Calculated properties

Formula, Symmetry, System, Functional, Remark, Result
gaseous TaBr, -, name: tantalum monobromide, ωB97M-V without VV10//ωB97X-D3(BJ), a ground state's spin is unsure, permanent dipole moment (PDM) 1.79 D
"chlorine-terminated Si(001)-2×1 surface, in-plane strain −1.5% (positive = tensile)", -, "reaction SiH4(g) + Cl* → H* + SiH3Cl(g) (exchange with a surface group; the two bonds swap partners) at a surface Si atom, 2.29 nm² slab cell", r2SCAN+rVV10, not checked against measurements, Ea (relative to the adsorbed state) 1.62 eV; energy of the transition state above the separated reactants 1.49 eV; reverse reaction barrier relative to the adsorbed product state 1.32 eV
reaction Ir(acac)(CO)2(g) + N2H4(g) → Ir(s) + 1/2 C2H4(g) + 2 HCN(g) + 4 CO(g) + 7/2 H2(g), -, acac: acetylacetonate, rev-vdW-DF2, "this method missed its lab check, putting depositions too far uphill", ΔE_elec of reaction 6.97 eV; reaction Gibbs energy at 200 °C with all gaseous species at partial pressures of 1 bar 0.33 eV; reaction Gibbs energy at 300 °C with all gaseous species at partial pressures of 1 bar -0.80 eV; reaction Gibbs energy at 400 °C with all gaseous species at partial pressures of 1 bar -1.94 eV
In-site Mg near the a-Al₂O₃/a-In₃GaZn₂O₈ interface, -, 2.4 Å into the a-In₃GaZn₂O₈ from interface 1, HISS, one site in one model; includes a wider rearrangement of the stack; the same calculation in HSE06 missed its lab check, "Et − Ev (+1/-1), a-In₃GaZn₂O₈ 1.95 eV"
"ZnEt2 adsorbed on W(110), with half a layer of O in threefold hollows (2×1)", -, "molecular adsorbate, areal density 0.88 nm⁻²", rev-vdW-DF2, "at best metastable, as a reacted form is lower in r2SCAN+rVV10", shortest adsorbate–surface Zn–W distance 2.72 angstrom
adsorbed tantalum cluster of 5 atoms on clean MgO(100), -, "putative global minimum, unreacted with the surface", GGA-PBEsol, the same calculation in r2SCAN+rVV10 missed its lab check; the program warned about an electronic state, energy gain per atom on clustering of isolated adatoms (positive if clustering is favourable) 3.84 eV; energy required to detach a single atom from the cluster onto the bare surface as an isolated adatom 5.16 eV; energy per metal atom referenced to the bulk phase of the metal 2.88 eV; binding energy per atom relative to free atoms (positive = bound) 6.05 eV; reaction energy for dissociation into adsorbed fragments of 3 and 2 atoms 6.47 eV
non-crystalline In–Ga–Zn oxide with [In]:[Ga]:[Zn] = 1:3:6, -, "O atom (neighbours Ga at 1.82 Å (which has 4 O), Ga at 1.84 Å (4 O), Zn at 2.12 Å (4 O); 2.24 Å from the defect) at an O vacancy (charge +2; the missing O was bonded to 1 Ga and 3 Zn; nearest metals Zn at 1.9 Å, Zn at 2.4 Å, Ga at 2.8 Å, Zn at 3.0 Å and Zn at 3.1 Å)", LAK ΔSCF on r2SCAN geometries, "not checked against measurements; a learned potential made the glass; without the cell's charged background, about 0.2 eV higher per unit of positive charge", ΔEB(O 1s) with respect to the pristine-film O average 0.53 eV
MoP, P-6m2, "freestanding 1.11-nm-thick (0001)-oriented thin film, 7 atomic layers, Mo-terminated on both sides, ordered O adlayer of 5.5 atoms/nm² on the top surface, T = 300 K, transport along [1-100]", RPBE on rescaled r2SCAN geometries, not checked against measurements, ballistic conductance per unit width for a Fermi level shift of -0.2 eV 9.98 G₀/nm; ballistic conductance per unit width for a Fermi level shift of -0.1 eV 9.44 G₀/nm; ballistic conductance per unit width for a Fermi level shift of +0.1 eV 6.74 G₀/nm; ballistic conductance per unit width for a Fermi level shift of +0.2 eV 6.74 G₀/nm
manganese cluster (n = 2) on a monolayer WSe₂ support, -, no chemical reaction with the support, r2SCAN+rVV10, "this method missed its lab check; the heaped form may be barely stable, or a saddle", energy of the heaped or upright form less the flat-lying form 0.52 eV
amorphous InGaZnO₄ with a low mass density of 5.24 g cm⁻³, -, "O atom (bonded to 2 In and 1 Ga; 1.94 Å from the defect) at an O vacancy (charge +2; the missing O was bonded to 1 In and 2 Ga; nearest metals Ga at 1.9 Å, Ga at 2.0 Å, In at 2.6 Å, In at 3.0 Å and Zn at 3.5 Å)", r2SCAN meta-GGA, "not checked against measurements; a learned potential made the glass; without the cell's charged background, about 0.2 eV higher per unit of positive charge; with the core hole its sign may differ", "initial-state ΔBE(O 1s) vs. the O mean in the defect-free film 0.51 eV; O 1s binding energy shift in the initial-state approximation, relative to the same atom without the defect 0.66 eV"
CH₃C(C)CH₃/Mo(110) adsorption system, -, -, r2SCAN+rVV10//rev-vdW-DF2, the same calculation in rev-vdW-DF2 missed its lab check, reaction energy of formation from gaseous CH₄ and gaseous H₂ 2.57 eV
adsorbed CF₄ on the Si₀.₅Ge₀.₅(100)-2×1 surface with singly H-terminated dimers (one H per dimer atom), -, "molecular adsorbate, areal density 0.82 nm⁻²", r2SCAN+rVV10, not checked against measurements; one random arrangement of the alloy, "energy of adsorption, negative when adsorption is favorable -0.19 eV"